First-principles data

We ran r²SCAN on tetragonal As1 Hf2 Ni9 [#123] and found that its volume is 12.1 Å³ per atom.

We ran r²SCAN on MnPd6Ag [P4/mmm] and found that its volume is 15.2 Å³ per atom.

When ScAu3 [Pmmn] is calculated with r²SCAN, the volume is 17.9 Å³ per atom.

We ran r²SCAN on CaCuRhF6 [P42nm] and found that its volume is 13.4 Å³ per atom.